Q: What does LDA give for SrHfO3 (perovskite, 8 f.u. cell, 1 Nb in place of Hf, 1 N in place of O) (most favorable arrangement found, cell and ions relaxed, space group P1, referred to pseudo-cubic axes a ≤ b ≤ c) (remark: the same calculation in r2SCAN+rVV10 missed its lab check; the cell is polar, so this may be a frozen ferroelectric's response)?
A: The relative weight of the soft mode in the phonon part of the permittivity (E ∥ a) is 0.28 and the soft-mode share of the b-axis lattice permittivity is 0.13.

Q: What does LDA give for perovskite-type SrTiO3 ((110) film clamped to the lattice of LaNiO3, space group Imma, pseudocubic axes a ≤ b) (remark: the same calculation in r2SCAN+rVV10 missed its lab check; functionals disagree on whether it's polar; r2SCAN+rVV10 missed a lab check of how strain shifts anatase's soft mode; omits the quantum motion that keeps real SrTiO3 non-polar)?
A: The relative weight of the soft mode in the phonon part of the permittivity (E ∥ a) is 0.52 and the soft-mode share of the b-axis lattice permittivity is 0.52.

Task: estimate the LDA result for Ruddlesden-Popper Ba3Ti2O7 ((001) film at -2% biaxial strain, space group I4/mmm, the ideal Ruddlesden-Popper cell's axes a ≤ b) (remark: the same calculation in r2SCAN+rVV10 missed its lab check; r2SCAN+rVV10 missed a lab check of how strain shifts anatase's soft mode).
Answer: relative weight of the soft mode in the phonon part of the permittivity (E ∥ a) 0.97 and soft-mode share of the b-axis lattice permittivity 0.97

Task: estimate the LDA result for perovskite-type SrTiO3 ((111) film clamped to the lattice of SrNbO3, space group Cc, pseudocubic axes a ≤ b ≤ c) (remark: the same calculation in r2SCAN+rVV10 missed its lab check; the cell is polar, so this may be a frozen ferroelectric's response; r2SCAN+rVV10 missed a lab check of how strain shifts anatase's soft mode; omits the quantum motion that keeps real SrTiO3 non-polar).
Answer: relative weight of the soft mode in the phonon part of the permittivity (E ∥ a) 0.30, soft-mode share of the b-axis lattice permittivity 0.47 and relative weight of the soft mode in the phonon part of the permittivity (E ∥ c) 0.47